Calculated properties

Calculations on Ag1 Au1 S1 Se2 Si1 [P2₁] with r2SCAN+D3(BJ) (remark: doubtful: the cells may differ in a second way, such as a distortion that only some of them made, so their differences needn't come from the stated change) yield a calculated band-gap energy of 2.15 eV.